Compound & Space group & System & Method & Remark & Result \\
\hline
Ti$_{4}$InGa & No. 12 & (110) slab, 11.4 Å film & r2SCAN+SOC & - & electronic density of states near the Fermi level (within about 0.2 eV) 0.965 states/eV per atom \\
Pt$_{2}$AgCu$_{4}$ & No. 160 & - & r2SCAN+D3(BJ) & - & heat of formation -0.04 eV atom⁻¹ \\
LaCuIn2 & - & (001) film, about 11 Å thick (on the ordered crystal's own axes), with Cd for the outermost In & PBEsol & - & work function Φ 3.89 eV \\
Ca$_{2}$MgAg$_{3}$Al$_{4}$ & No. 115 & neutral Al-on-Ca antisite, 30-atom cell & PBEsol & - & mean outward displacement of first-shell atoms from the defect site -0.102 angstrom; displacement d$_{max}$ of the most displaced host atom 1.721 angstrom \\
BaSr$_{2}$Pd$_{2}$ & No. 36 & (100) slab, 4.5 Å film & LDA & - & work function Φ 1.12 eV \\
PtNiO$_{2}$ & - & film, in (11-20) orientation,, about 7 Å thick (on the ordered crystal's own axes), with Hg for the outermost Ni & PBEsol+DMFT & - & maximum PM-phase persistent d-shell moment 0.978 μ_B; max. instantaneous d moment 1.483 μ_B; mass enhancement m*/m 2.748 \\
CaHgO$_{2}$ & No. 166 & (11-20) slab, 7.1 Å film & MVS & - & computed direct band gap 3.152 eV \\
CoPtCuAl$_{5}$ & No. 99 & (110) slab, 8.0 Å film & r2SCAN+rVV10 & - & work function Φ 4.77 eV \\
Sr$_{2}$ScBiO$_{6}$ & No. 148 & (11-20) slab, 8.7 Å film & SevenNet-0 (machine-learned potential) & - & surface energy 0.90 J m-2 \\
Au$_{6}$Si & No. 123 & neutral Si monovacancy, 28-atom cell, Si-rich & AM05 & doubtful: it includes the strain energy of another functional's geometry & defect formation enthalpy ΔH$_{f}$ 1.31 eV \\
In4PSb3 & R3m & - & PBEsol & - & heat of formation -0.07 eV atom⁻¹ \\
CsNa$_{2}$H$_{3}$ & No. 71 & - & LDA & - & orientationally averaged effective hole mass (harmonic average) 0.269 m_e \\